According to r²SCAN, an interstitial boron atom in wurtzite BeO (P63mc, No. 186) (net charge +3 e) has a B–O distance (4th nearest O atom) of 1.55 Å and a B–O stretching force constant for the 4th nearest O atom of 4.1 eV/Å².